Computed values

According to r2SCAN+SOC, SbTe5 in P2/m has a volume of 33.5 Å³/atom.
According to HSE06, orthorhombic MoCoPt2 in Cmcm (remark: doubtful) has a volume of 14.5 Å³/atom.
According to HSE06, Y2Sc4In2PN in I4/mmm has a volume of 21.9 Å³/atom.
At the rev-vdW-DF2 level, WMoS4 in P-6m2 shows a volume of 18.0 Å³/atom.
At the r2SCAN level, triclinic CsRbHOCl in P1 (+1.5% (001) biaxial strain) shows a volume of 28.0 Å³/atom.
At the SevenNet-0 (machine-learned potential) level, trigonal Ga3AlP2Sb2 in P3m1 shows a volume of 24.9 Å³/atom.
At the rVV10 level, rhombohedral GeSb2STe3 in R3m shows a volume of 30.6 Å³/atom.
According to r2SCAN, trigonal ordered AlP0.5Sb0.5 in P3m1 has a volume of 24.7 Å³/atom.